r2SCAN ΔSCF on r2SCAN+rVV10 geometries run on bare W(110) surface, surface W atom (bonded to 10 W; level with the surface's top heavy atom; one of 16 alike) (remark: its lab check passed, but had no case like this) finished: W 4f7/2 BE (vs. EF, one-point calibration to experiment) = 31.16 eV, XPS chemical shift of W 4f7/2 from the substrate component = -0.23 eV, initial-state contribution to the substrate-referenced tungsten 4f7/2 binding-energy shift = -0.07 eV, final-state relaxation term in BE(W 4f7/2) − BE(substrate W 4f7/2) = -0.16 eV